bare α-Al2O3(0001), C atom (bonded to O and 2 C, and to O of the surface) of intact adsorbed hexafluoroacetylacetone (enol), coverage 0.73 per nm²; HSE06 ΔSCF on r2SCAN+rVV10 geometries (remark: its lab check passed, but had no case like this; at best metastable, as a reacted form is lower; a bond of the surface opens); core-level C 1s binding energy (from the vacuum level of the adsorbate-free surface, calibrated to one measured line): 294.46 eV
gallium nitride, antimony substitutional on gallium, charge +1, spin 1/2, about C3v symmetry, nucleus: N with 3 Ga at 1.97 Å and 1 Sb at 2.07 Å, 3.44 Å from the atom with the most spin, mean of 3 alike; hybrid DFT (HSE06); principal ¹⁴N hyperfine value (smallest in size): 59.6 MHz; principal ¹⁴N hyperfine value (middle in size): 59.7 MHz; principal ¹⁴N hyperfine value (largest in size): 81.4 MHz; core-polarization part of the isotropic ¹⁴N hyperfine coupling: -6.06 MHz
indium arsenide (space group F-43m), 1/6[11-2](111) slip, glide-set plane, stretched 3% along the slip-plane normal, with the work term of that constant normal stress included in the energy; PBEsol on r2SCAN geometries (remark: not checked against measurements); unstable stacking fault energy (relaxed only along the normal): 931 mJ/m²; fault energy after the whole slip (relaxed only along the normal): 31.5 mJ/m²
atomic H adsorbed on amorphous SiO2 with 4.1 Si-CH3 per nm², coverage of 0.69 nm⁻²; r2SCAN+rVV10 (remark: one small patch, and a learned potential made the glass; at best metastable, as a reacted form is lower in r2SCAN+rVV10); net Bader charge on the adsorbate: 0.01 e; vacuum level shift on adsorption: 0.01 eV; magnitude of the adsorbate's Hirshfeld spin moment: 0.84 μB